First-principles data

* α-cristobalite SiO2(101) with 4.9 single silanols per nm², band of the O-H stretch of OH bonded to Hf and Si (one mode per cell) at the reacting site after the step O-HfBr3* + H2O → O-HfBr2(OH)* + HBr (earlier: HfBr4 binds at O-H and loses Br as HBr), 1.6 nm² cell: r2SCAN+rVV10 (remark: such values missed their lab check in r2SCAN+rVV10; the product may have lower forms) harmonic wavenumber 3745 cm⁻¹, fundamental frequency in the Morse oscillator model 3556 cm⁻¹, ω_harm (D in place of H) 2726 cm⁻¹
* Hf1 O2 [No. 29], pair made of Mg substituting for Hf and C substituting for O, charge +1, at a 3-fold site of O, C1 symmetry, local vibrational mode: the 2nd highest of 2, an asymmetric O-C-O stretch: HSE06 at r2SCAN's lattice (remark: its lab check passed, but had no case like this) harmonic wavenumber 955 cm⁻¹